At the LDA level, α-MoSi$_{2}$(110) surface (6.8 Å film) shows a work function of 4.68 eV. Experiment gives MoSi2 (I4/mmm) a work function of 4.5 eV.
According to GGA-PBEsol, a (100) surface slab of HgIn$_{2}$ (about 9 Å thick, with Zn for the outermost Hg) has a mean distance to the nearest neighbour of 2.933 Å, a height between the outermost atoms of 6.908 Å and a distance from a replaced site to the nearest atom of the rest of the film of 2.674 Å.
According to PET-OMAD-S (machine-learned potential), CsRbSnIBr5 (Imm2) has a highest zone-centre vibration of the computed cell of 204.5 cm⁻¹ and an energy of mixing from CsRbSnI6 and CsRbSnBr6 in the F-43m structure of 5.212 meV/atom.
According to GGA-PBE, rhombohedral CdSnO$_{3}$ (remark: doubtful: it includes the strain energy of another functional's geometry) has a formation energy of -1.34 eV per atom.
According to GGA-PBE, As substituting for P (As$_{\mathrm{P}}$) in ordered Ta$_{0.5}$Nb$_{0.5}$P (Imm2, #44) (6.25% As) has a lattice constant a of 3.330 Å, a lattice constant b of 6.698 Å, a lattice constant c of 5.769 Å, a mean distance from the doped site to its 6 nearest neighbours of 2.590 Å and a change in volume per atom of 0.632 %.
At the MACE-MPA-0 (machine-learned potential) level, neutral interstitial Mo (Mo$_{\mathrm{i}}$) in Ti$_{2}$Mo$_{2}$CN (I$\bar{4}$m2, #119) (30-atom cell, from the pure elements) shows a formation energy of 2.62 eV.
At the r²SCAN level, ordered Zr$_{3}$Co$_{2}$Ge$_{0.5}$Si$_{2.5}$ (Cm, #8) shows a density of states within about 0.4 eV of the Fermi level of 0.693 states/eV per atom.
According to GGA-PBE, CaMnFeP$_{2}$(100) surface (I$\bar{4}$m2, #119) (3.8 Å film) (remark: doubtful: it includes the strain energy of another functional's geometry) has a surface energy of 1.93 J/m².
According to PBE+D3(BJ), a neutral Te antisite on the Ga site (Te$_{\mathrm{Ga}}$) (site 2 of 3) in ordered In$_{0.25}$Ga$_{0.75}$Te$_{0.25}$Se$_{0.75}$ (P3m1, #156) (under +2% of biaxial strain in the (0001) plane (on the ordered crystal's own axes), 32-atom cell, from the pure elements) has a formation energy of 2.21 eV.
At the GGA-PBEsol level, ilmenite-type ZnSnO$_{3}$(0001) surface (19.1 Å film) shows an electron affinity of 5.60 eV.
According to GGA-PBE, MgCdZnS$_{3}$ (Cmc2$_{1}$, #36) has a calculated band gap of 1.93 eV.
At the r²SCAN level, a two-dimensional (2D) nanosheet of CrPtSe$_{4}$ (remark: doubtful) shows a density of states within about 0.4 eV of the Fermi level of 0.466 states/eV per atom and a spin polarisation near the Fermi level of 36.79 %.